Computed values

Within r2SCAN+rVV10, the reaction [C4H11O3Si]* + Ru(tmm)(CO)3 → [C4H11O3Si]Ru(tmm)(CO)2* + CO (Ru(tmm)(CO)3 = tricarbonyl(trimethylenemethane)ruthenium) at a full inhibitor layer of butyltrihydroxysilane (bound by Si(nBu)(OH)3 → SiC4H11O3* + H*; 2.8 per nm²) on methyl-terminated amorphous SiO2 with residual OH (2.8 Si-CH3 and 1.4 OH per nm²), a model of SiOCH (supercell area of 1.45 nm²) (remark: an unconfirmed saddle; one patch of a glass that a learned potential made; the slab may have a lower form) is found to have a partial charge of the reacting O atom at the transition state from Bader analysis of -1.49 e, a partial charge of the reacting Ru atom at the transition state from Bader analysis of 0.88 e and a partial charge of the reacting C atom at the transition state from Bader analysis of 1.13 e.
Within r2SCAN+rVV10, the reaction OH* + aniline → NHPh* + H2O on GaN(0001) with 3/4 ML OH and 1/4 ML H2O on the top-layer Ga atoms (supercell area of 1.05 nm²) (remark: not checked against measurements; other bonds change too; the polar slab has an unscreened field; the slab has a lower form) is found to have an energy of the adsorbed products relative to the separated reactants of -0.29 eV, a reaction energy to the fully separated products, referenced to the separated reactants of 0.49 eV and a desorption energy of the gaseous by-product of 0.79 eV.
a 5-layer stack of WS2 in AbA BcB CbC AcA CbC stacking (bottom-up stacking notation, uppercase anions) was studied in optB86b-vdW (remark: not checked against measurements), where its VB edge position relative to E_vac on the upper side equals -5.349 eV and its CBM vs. vacuum (top surface) equals -4.241 eV.
Within r2SCAN, an O atom (bonded to 3 Ga; 2.69 Å from the defect) at an O vacancy holding two H (charge 0; as two H on metals; the missing O was bonded to 3 Ga; nearest metals Ga at 1.9 Å, Ga at 2.0 Å, Ga at 2.4 Å, Ga at 3.3 Å and Ga at 3.4 Å) in a-GaZnO (Ga:Zn = 2:1) (remark: not checked against measurements; a learned potential made the glass; with the core hole its sign may differ) is found to have an initial-state chemical shift of the O 1s binding energy from its mean in the defect-free film of 0.53 eV and a ΔEB(O 1s, initial state) with respect to the same site in the defect-free cell of -0.20 eV.
Within transition-state theory on rev-vdW-DF2//r2SCAN+rVV10, the reaction PH2(tBu) → PH2* + tBu* (opening one of the surface's Si-Si bonds; PH2(tBu) = (tert-butyl)phosphine) on Si(100) (2×1) reconstructed surface with every dimer atom capped by one H (surface cell area 1.18 nm², p = 10 Pa) (remark: this method missed its lab check on sticking probabilities; with estimated vibrations) is found to have a log10[k(250 °C)/s⁻¹] for the adsorbed precursor state reacting of -7.5.
Within HSE06-D3(BJ)//r2SCAN+rVV10, the reaction O-H* + AlMe2(OiPr) → O-AlMe(OiPr)* + CH4 (first ligand exchange) on hydroxylated α-Al2O3(0001), with 15.3 bridging OH per nm² (1.37 nm² cell) (remark: not checked against measurements) is found to have an adsorption energy before reaction, E(adsorbed) − E(separated) of -2.33 eV, a reaction energy with both reactants and products at infinite separation of -2.70 eV, a reaction energy at the most stable site found, from separated reactants to separated products of -3.11 eV, a reaction energy excluding product desorption (separated reactants to adsorbed products) of -2.90 eV and a desorption energy of the gaseous product of 0.20 eV.
solid In(CH2tBu)(acac)(Me) (CH2tBu has SMILES CC(C)(C)[CH2-]) (molecular solid, space group: P21/c, formula units per primitive cell: 4) was studied in r2SCAN+rVV10//rev-vdW-DF2 (remark: the same calculation in rev-vdW-DF2 missed its lab check on differences between like compounds; melting and decomposition are ignored), where its log10 vapour pressure (Pa) at 25 °C equals -1.9, its log10 vapour pressure (Pa) at 75 °C equals 0.9, its log10 vapour pressure (Pa) at 125 °C equals 3.0 and its sublimation temperature T_sub at a vapour pressure of 1 mmHg equals 375 K.
An ordered monolayer of the alcohol C18H38O (R-OH → RO* + ½ H2, R = octadecyl) on bare Cu(111) (3.64 molecules per nm², 1 per cell) was studied in rev-vdW-DF2 (remark: this kind of calculation missed its lab check; such changes were mostly too negative), where its work function shift ΔΦ on coating equals -1.51 eV.
Within rev-vdW-DF2, the sublimation 1/2 In2I6(s) → InI3(g) (molecular crystal, space group P21/c, 2 formula units per primitive cell, hypothetical packing copied from the Ga analogue) (remark: this method missed its lab check on differences between like compounds; probably too high, as the crystal has no thermal expansion or disorder; the real compound may be bridged, and far less volatile) is found to have a molar entropy of sublimation at T = 298 K and p = 1 bar of 177 J/(mol K).
Within r2SCAN, MgAg2Cd (Fm-3m) (remark: not checked against measurements) is found to have an open Fermi surface sheets as a percentage of total Fermi surface area of 87 % and a contribution of closed hole sheets to the total Fermi surface area of 14 %.
Within r2SCAN+rVV10, a C dangling bond (backed by three Si, a C adatom over a second-layer C) near the interface of SiO2 on the polar faces of 4H-SiC (0.5 Å into the amorphous SiO2 from interface 1, the Si face, (0001), of 4H-SiC against SiO2, total charge 0, reaction: C• + H2 → C-H + H) (remark: one path at one site in one model; the released atom ends up bonded, not free; the same calculation in HSE06 missed its lab check) is found to have an energy of the initial state with respect to the neutral dangling bond plus free H2 of -0.05 eV, a relative energy of the transition state (zero: separated neutral dangling bond and H2 gas molecule) of 0.51 eV, a relative energy of the final state (zero: separated neutral dangling bond and H2 gas molecule) of -2.18 eV and a reaction energy for infinitely separated reactants and products of 0.05 eV.
adsorbed atomic chlorine on (0001)-oriented Ru bearing a complete hydrogen adlayer in fcc hollows (θ = 0.99 nm⁻²) was studied in RPBE, where its d_min(Cl_ads-Ru_surf) equals 2.56 Å.
Within ωB97M-V//ωB97X-D3(BJ), the reactant complex of the gas-phase reaction Al(CH3CH(CH3)O)(CH3)2 + Si(CH3)(OSiH3)3 → Al(CH3)3 + Si(OSiH3)3(OCH(CH3)2) (singlet; second reactant: a molecular model of a methyl; surface modeled: a low-k organosilicate) (remark: not checked against measurements) is found to have an enthalpy relative to the separated reactants at 298 K of -92.3 kJ mol⁻¹.
Within LAK on r2SCAN geometries, a Zn atom (bonded to 4 O at 1.91 to 2.05 Å) in amorphous InGaZnO4 (defect-free, quenched sample 6) (remark: such values missed their lab check; a learned potential made the glass) is found to have a nuclear quadrupole coupling constant C_Q of ⁶⁷Zn of 48.6 MHz.
Within r2SCAN ΔSCF, a Zn atom (neighbours O at 1.93, 1.97 and 2.00 Å; H at 1.67 Å; nearest metal Zn at 2.80 Å; 1.67 Å from the defect) at interstitial H (charge -1; as H on metal; nearest metals Zn at 1.7 Å, In at 1.9 Å, Zn at 2.8 Å, Zn at 2.9 Å and Zn at 3.2 Å) in amorphous In-Ga-Zn-O (In:Ga:Zn = 1:3:6) (remark: not checked against measurements; a learned potential made the glass; usually not the lowest form at this charge; without the cell's charged background, about 0.2 eV higher per unit of positive charge) is found to have a XPS chemical shift ΔEb of the Zn 2p level relative to its mean in the defect-free film of 0.16 eV.
Platinum on the silver sublattice at the γus configuration for (111) slip by 1/6[11-2] in cubic Ag (Fm-3m, No. 225) was studied in RPBE on r2SCAN geometries (remark: not checked against measurements), where its segregation energy at the site closest to the fault plane (negative = bound) equals 0.037 eV and its minimum segregation energy among sites near the fault, negative if attractive equals -0.001 eV.
CH3OH* → CH3* + OH* on Co(0001) was studied in optB88-vdW//rev-vdW-DF2 (remark: the same calculation in rev-vdW-DF2 missed its lab check; the path may rise further; a lower path, on which other bonds change too, may exist; only an estimate, as no saddle converged), where its activation energy from the adsorbed reactant equals 0.97 eV and its TS energy vs. gas-phase reactant equals 0.36 eV.
Mn on Si's site in zinc-blende GeSi (F-43m) (in the growth that favours it most, with chemical potentials relative to the elements of -0.83 eV for Mn and 0 eV for Si) was studied in r2SCAN with HSE06 band edges (remark: not converged with the cell's size; a lower state may be missing; not checked against measurements), where its defect formation energy ΔHD,q (q = +1, EF = EV) equals 2.39 eV.
Within HSE06, tetragonal (P42/nmc) ZrO2 with Ti on 18.8% of the cation sites (stress-free, one quasi-random Zr26Ti6O64 cell) (remark: not checked against measurements; the tetragonal cell is distorted, and is tetragonal only on average) is found to have a pseudocubic short-axis length of 5.044 Å, a bpc (apc ≤ bpc ≤ cpc) of 5.054 Å and a largest pseudocubic lattice parameter of 5.279 Å.
Within harmonic transition-state theory on rev-vdW-DF2, cleavage of hydrogen from surface-bound NH3, with NH2 and H both staying adsorbed, on Al3Ta(110) terminated by aluminum (remark: this method missed its lab check on barriers; a lower minimum than the products' lies just after the saddle) is found to have a common logarithm of the rate constant of the back reaction in s⁻¹ per site, at 300 °C and unit coverages of 1.3.
Within LDA, wurtzite AlN with Ca on 8.33% of the cation sites and Zr on 8.33% of the cation sites ((0001) film at -3% biaxial strain, one quasi-random Al40Ca4Zr4N48 cell) (remark: not checked against measurements) is found to have a unit-cell parameter a of 3.093 Å and a lattice parameter c of 5.129 Å.
Within RPBE on rescaled r2SCAN geometries (VASP), Al-site Ti at the (111) ISF in cubic Al (Fm-3m, No. 225) (remark: not checked against measurements; the reference site may not be converged) is found to have a segregation energy at the site closest to the fault plane (negative = bound) of -0.049 eV.
Within r2SCAN, wurtzite ZnO doped with La (12.5% of cation sites), charge-compensated by cation vacancies (6.25% of cation sites) (zero external stress, random alloy modelled by one Zn39La6O48 SQS) (remark: the same calculation in r2SCAN+rVV10 missed its lab check) is found to have a basal-plane high-frequency permittivity ε∞,11, 3 ∥ c of 4.16 and an ion-clamped dielectric constant parallel to c of 4.23.
the gas-phase dissociative electron attachment e⁻ + HtBu-amd → CH3C(NH)NC(CH3)3⁻ + tBu (parent molecule: N,N'-di-tert-butylacetamidine) was studied in B2GP-PLYP-D3(BJ)//ωB97X-D3(BJ) (remark: not checked against measurements), where its reaction threshold energy from thermochemistry at 0 K equals 1.17 eV.
Within RPBE on rescaled rev-vdW-DF2 geometries, one Cl atom replacing one Si atom 2.7 Å under the Si-terminated (011) face of IrSi (lattice parameters b < a < c) (remark: the same calculation in rev-vdW-DF2 missed its lab check on pure metals; a whole plane shifted sideways, so it may depend on the slab's size; reference state: a whole plane shifted sideways, so it may depend on the slab's size) is found to have an E_seg (vs. equivalent site 4.5 Å deep, negative when this site is preferred) of 0.51 eV.
Within HSE06 (partly with r2SCAN force constants) + T-matrix and Boltzmann transport, C on O's site in bixbyite In2O3 (Ia-3) (charge -1, 1 unpaired electron, no free-carrier scattering, 1e20 defects/cm³) (remark: the same calculation in r2SCAN missed its lab check on dopants that give free carriers; the defect's scattering is probably a little low; leaves out scattering by the defect's spin or reorientation; the change in the bonds probably reaches beyond the atoms calculated) is found to have a 300 K lattice thermal conductivity with phonon MFPs boundary-limited to 20 nm of 3.55 W/(m·K), a 300 K lattice thermal conductivity with phonon MFPs boundary-limited to 100 nm of 5.69 W/(m·K) and a 300 K lattice thermal conductivity with phonon MFPs boundary-limited to 1000 nm of 9.30 W/(m·K).
Within ωB97M(2)//PBE0-D3(BJ), the gas-phase reaction V(NEt2)4 → V(NHEt)(NEt2)3 + C2H4 (remark: not checked against measurements) is found to have a ΔrH(298 K) of 79.9 kJ mol⁻¹.
gaseous SiH3I (name: iodosilane) was studied in binary-encounter-Bethe (BEB) theory on Hartree-Fock orbitals with an ωB97M-V threshold (remark: not checked against measurements), where its Maxwellian electron-impact ionization rate coefficient at Te = 2 eV equals 4.8e-16 m³/s, its Maxwellian electron-impact ionization rate coefficient at Te = 3 eV equals 3.4e-15 m³/s, its Maxwellian electron-impact ionization rate coefficient at Te = 5 eV equals 1.9e-14 m³/s and its Maxwellian electron-impact ionization rate coefficient at Te = 10 eV equals 8.6e-14 m³/s.
Within r2SCAN + T-matrix and Boltzmann transport, a B-for-Sb substitution (B_Sb) in GaSb-I (q = -2, n_def = 1 × 10²⁰ cm⁻³, no scattering by free carriers) (remark: this method missed its lab check on dopants that give free carriers; the defect's scattering is probably a little low) is found to have a defect contribution to the mean phonon scattering rate at 0.5 THz of 0.062 ns⁻¹, a defect contribution to the mean phonon scattering rate at 1 THz of 1.2 ns⁻¹, a defect contribution to the mean phonon scattering rate at 1.5 THz of 18 ns⁻¹, a defect contribution to the mean phonon scattering rate at 2 THz of 71 ns⁻¹ and a defect contribution to the mean phonon scattering rate at 3 THz of 110 ns⁻¹.
interstitial N at the asymmetric 52.2° grain boundary (3 -4 0)/(2 -11 10) (Σ75) in bcc Mo (site ranked 1 of 147 from the most stable by a learned potential, 0.67 solute atoms per nm²) was studied in r2SCAN (remark: not checked against measurements), where its segregation energy vs. lowest-energy bulk site in Mo (E_seg < 0: bound) equals -2.12 eV.
HfCl4 precursor or reactant on a fluorinated monoclinic HfO2(-111) surface with 18.3 fluorine atoms per nm² (intact molecule, surface coverage 0.76 nm^-2) was studied in RPA+rSE@PBEsol//r2SCAN+rVV10 (remark: not checked against measurements; partly dissociated, with a bond stretched by over 18%; the surface is metastable, as it has a lower form; a bond of the surface opens), where its adsorption energy (negative if bound) equals -1.12 eV.
Measurements on Ba (Im-3m) find a = 5.01 Å (bcc, 298 K). Ba (Im-3m) was studied in r2SCAN (remark: the structure isn't fully relaxed), where its a-axis lattice constant equals 5.070 Å.